At the r²SCAN+rVV10 level, a surface O atom (bonded to H and Si, and to Hf of the adsorbate; level with the adsorbate-free surface's top heavy atom) beside the adsorbed product of the step O-Hf(NEt2)3* → O-Hf(NHEt)(NEt2)2* + CH2=CH2 (earlier: Hf(NEt2)4 binds at O-H and loses NEt2 as HNEt2) on α-cristobalite SiO2(101) surface with 4.9 single silanol groups per nm² (coverage 0.61 per nm²) (remark: the product may have lower forms) shows a bond length O-H of 0.97 Å, a bond length O-Si of 1.65 Å and a bond length O-Hf (to the adsorbate) of 2.49 Å.